{"compound": "cubic BaO3Zr", "system": "uniaxially strained by +1.5% along [001]", "method": "HSE06@PBE", "computed smallest direct gap [eV]": 5.219, "experiment": "unstrained BaO3Zr (cubic perovskite, Pm-3m): smallest direct gap = 5.3 eV (Γ-Γ)"}
{"compound": "Be2HgS3", "space_group": "P63mc", "method": "MACE-MPA-0 (machine-learned potential)", "elastic constant C44 [GPa]": 29.91}
{"compound": "pyrite-type CdS2", "space_group": "Pa-3", "system": "+3% uniaxial strain along [111]", "method": "PET-OMat-S (machine-learned potential)", "volume [Å³ per atom]": 22.2}
{"compound": "Hf2O8TiZr", "space_group": "C222", "system": "(001) biaxial strain, ε_∥ = +1.5%, ε_⊥ = 0", "method": "PBE", "mean electron mass [electron masses]": 0.95}
{"compound": "LiNaS6Ta2", "space_group": "R32", "system": "under an applied pressure of 20 GPa", "method": "PBEsol", "volume [Å³ per atom]": 16.5}
{"compound": "C4GeSi3Zr2", "space_group": "P3m1", "method": "PBE", "remark": "doubtful: it includes the strain energy of another functional's geometry", "energy of formation [eV per atom]": -0.08}
{"compound": "Al4HfO10Ti", "space_group": "Amm2", "system": "(001) plane strained biaxially by +1.2%", "method": "LAK", "hole mass (harmonic mean over directions) [m_e]": 1.128}
{"compound": "NaLi2Bi3S6", "space_group": "C2/m", "system": "+1.5% biaxial strain in the (010) plane", "method": "PBE+D4", "computed band gap [eV]": 1.42}
{"compound": "CaMg14Nb", "space_group": "P-6m2", "method": "rev-vdW-DF2", "remark": "doubtful: it includes the strain energy of another functional's geometry", "energy of formation [eV per atom]": 0.09}
{"compound": "In4Se3S", "space_group": "P3m1", "method": "PBE+D3(BJ)", "lowest optical phonon at the zone centre (negative if imaginary) [cm⁻¹]": 20.65}
{"compound": "Ta2MoVC4", "space_group": "C2/m", "system": "-1% biaxial strain in the (001) plane", "method": "RPBE", "density of states within about 0.2 eV of the Fermi level [states/eV per atom]": 0.366}
{"compound": "O6RuSnSr2", "space_group": "C2/m", "method": "PBEsol", "density of states within about 0.2 eV of the Fermi level [states/eV per atom]": 0.500, "spin polarisation near the Fermi level [%]": -99.47, "largest spin moment on one atom [μB]": 1.379}